Calculated properties

Crystal  Symmetry  Theory  Remark  Formation energy referenced to the P-3m1 phases of Ba2Au and Sr2Au [meV per atom]
BaSr7Au4  P3m1, no. 156  rVV10  doubtful: it includes the strain energy of another functional's geometry  0.754